{"compound": "ZnGeN2", "space_group": "P3m1", "system": "ε = +2.4% along [11-20], all other strain components zero", "method": "DFT (LDA)", "lowest optical phonon at the zone centre (negative if imaginary) [cm⁻¹]": 120.5}
{"compound": "TiVCo2Si2", "space_group": "Pmc21", "method": "PET-OMat-S (machine-learned potential)", "formation energy [eV/atom]": -0.7}
{"compound": "Tl2TeCl6", "space_group": "Fm-3m", "system": "external pressure of 1 GPa", "method": "DFT-PBE", "computed smallest direct gap [eV]": 2.501}
{"compound": "alpha-Li3N", "system": "under biaxial strain of -1.5% in the (10-10) plane", "method": "GW (G0W0 from PBE)", "computed smallest direct gap [eV]": 2.122}